[HSE06] PbCdGeO5 (C2/c): theoretical energy band gap = 2.26 eV
[HSE06] tetragonal K2LiSbS4 (I-42m): theoretical energy band gap = 3.50 eV
[HSE06] monoclinic K2Sc(CO3)(PO4) (P2_1/m): theoretical energy band gap = 6.53 eV
[r2SCAN] EuHfS3 (Pnma): theoretical energy band gap = 0.15 eV
[HSE06] MgRu2Zn (P4mm): theoretical energy band gap = 0.00 eV
[r2SCAN] tetragonal Fr4Pb3F10 (I4/mmm): theoretical energy band gap = 3.45 eV
[r2SCAN+U] triclinic Cu3GaV4O14 (P1): theoretical energy band gap = 0.00 eV
[r2SCAN+rVV10] triclinic C12H10Cu3I3N6 (P-1): theoretical energy band gap = 1.61 eV